DFT results

Crystal; Symmetry; System; Functional; Remark; Result
HfAl2BaO6; Imm2; at the lattice parameters of SrAl2HfO6; HSE06@PBE; -; theoretical energy gap 5.69 eV
Pb2HfTiO6; Amm2; -; LAK; doubtful; average electron effective mass 1.28 m0